Calculated properties

Within r²SCAN, FeCoB (Fmmm) is found to have a ρ of 7.87 g/cc, a signed distance to the hull of all other phases (positive above) of 45 meV per atom, an atomisation energy per atom of 5.41 eV atom⁻¹ and an electronic density of states at the Fermi level N(EF) of 0.51 per eV per atom.
Within r2SCAN+rVV10, Ca4SnTe5 (R-3m) is found to have a ρ of 4.74 g/cc, a signed distance to the hull of all other phases (positive above) of 21 meV per atom and an atomisation energy per atom of 4.06 eV atom⁻¹.